First-principles data

Crystal  Case  Theory  Remark  ⁶⁷Zn NMR quadrupolar coupling parameter C_Q [MHz]  Electric field gradient asymmetry parameter
a-InGaZnO4 (low density, 5.24 g/cc)  Zn atom (neighbours O at 1.99, 2.03, 2.08 and 2.09 Å; H at 1.83 Å; nearest metal Zn at 2.93 Å; 1.83 Å from the defect) at interstitial H (charge -1; as H on metal; nearest metals Zn at 1.8 Å, In at 1.9 Å, Zn at 2.7 Å, Ga at 2.7 Å and In at 2.8 Å)  LAK on r²SCAN geometries  such values missed their lab check; a learned potential made the glass; usually not the lowest form at this charge; includes a lasting rearrangement of the glass  14.6  0.51